Calculations on a neutral Y-on-Zn antisite in YRhZn in P31m (27-atom cell, from the pure elements) with GGA-PBEsol yield a formation energy of 0.4 eV.
With r2SCAN+SOC, we obtain for NbY$_4$N$_5$(110) surface in I4 (10.6 Å thin film) a work function of 2.2 eV.